Calculated properties

HfW2O5 in Cmcm, #63 / r²SCAN+U / density 9.52 g/cm3 / signed distance to the hull of all other phases (positive above) 300 meV per atom
Ca2Mg3CdNiS7 in R3m, #160 / r²SCAN / density 3.43 g/cm3 / signed distance to the hull of all other phases (positive above) 74 meV per atom / cohesive energy 4.08 eV per atom
SrMg2Ge in P42/mmc, #131 / r²SCAN / density 2.95 g/cm3 / signed distance to the hull of all other phases (positive above) 200 meV per atom / cohesive energy 2.55 eV per atom / electronic density of states at the Fermi level N(EF) 0.34 per eV per atom
Li2Y2FeS5 in I4/mmm, #139 / r²SCAN / density 3.38 g/cm3 / signed distance to the hull of all other phases (positive above) 194 meV per atom / cohesive energy 4.70 eV per atom / electronic density of states at the Fermi level N(EF) 0.10 per eV per atom
GaAlSbSe in P-3m1, #164 / r²SCAN+rVV10 / density 4.61 g/cm3 / signed distance to the hull of all other phases (positive above) 87 meV per atom / cohesive energy 3.50 eV per atom / electronic density of states at the Fermi level N(EF) 0.03 per eV per atom
Y2BeO4 in P21/c, #14 / r²SCAN / density 5.37 g/cm3 / signed distance to the hull of all other phases (positive above) 64 meV per atom / cohesive energy 6.90 eV per atom
BiCu3SnS4 in Cm, #8 / r²SCAN+rVV10 / density 5.74 g/cm3 / signed distance to the hull of all other phases (positive above) 29 meV per atom / cohesive energy 3.77 eV per atom / electronic density of states at the Fermi level N(EF) 0.46 per eV per atom
CsFe2P4 in I4/mmm, #139 / r²SCAN / density 4.58 g/cm3 / signed distance to the hull of all other phases (positive above) 299 meV per atom / cohesive energy 3.57 eV per atom / electronic density of states at the Fermi level N(EF) 0.47 per eV per atom
K3Na2SiP3 in P21/c, #14 / r²SCAN / density 2.08 g/cm3 / signed distance to the hull of all other phases (positive above) 50 meV per atom / cohesive energy 2.69 eV per atom
Y2ScO3N in R3m, #160 / r²SCAN / density 4.87 g/cm3 / signed distance to the hull of all other phases (positive above) 118 meV per atom / cohesive energy 6.92 eV per atom
AlMo3O6 in P-1, #2 / r²SCAN / density 6.50 g/cm3 / signed distance to the hull of all other phases (positive above) 140 meV per atom / cohesive energy 5.86 eV per atom
BaZrSnO5 in Amm2, #38 / r²SCAN / density 6.31 g/cm3 / signed distance to the hull of all other phases (positive above) 132 meV per atom / cohesive energy 5.98 eV per atom
Cd2TeS in I-42d, #122 / r²SCAN+rVV10 / density 5.42 g/cm3 / signed distance to the hull of all other phases (positive above) 19 meV per atom / cohesive energy 2.69 eV per atom
Pb2InGaTe5 in Cm, #8 / r²SCAN+rVV10 / density 6.61 g/cm3 / signed distance to the hull of all other phases (positive above) 44 meV per atom / cohesive energy 3.11 eV per atom / electronic density of states at the Fermi level N(EF) 0.06 per eV per atom
VMo2N4 in P21212, #18 / r²SCAN / density 6.81 g/cm3 / cohesive energy 5.78 eV per atom
Sr2MoOS3 in Pnma / r²SCAN / density 3.91 g/cm3 / signed distance to the hull of all other phases (positive above) 277 meV per atom / cohesive energy 4.80 eV per atom